B3LYP-D4/C-PCM gives the second intermediate in the aqueous cleavage of the Ga-O bond of Ga(OH)2(H2O)-OSn(OH)3 (a cluster model of an oxide of In, Ga, Zn or Sn, such as IGZO or ITO) by HF2⁻ (3 further explicit waters, etchant at 1 mol/L, a path on which the metal first binds the new group; at this point: with the bond whole and a new group other than water on the metal) a Ga-O distance (bond to the leaving group) of 1.954 Å.
B3LYP-D4/C-PCM gives the first transition state for H2O2 with an intact O-O bond cleaving the Ga-O linkage of GaCl2(H2O)-OGa(OH)2(H2O), a Ga2O3 cluster model, in aqueous solution (3 further explicit waters, etchant at 1 mol/L, a path on which the metal first binds the new group; at this point: Ga-O forms and H transfer) a Ga-O distance (bond to the leaving group) of 1.919 Å, a magnitude of the imaginary frequency of 410 cm-1, a Ga-O distance (forming bond) of 2.195 Å and an angle between the forming bond and the bond to the leaving group of 84 degrees.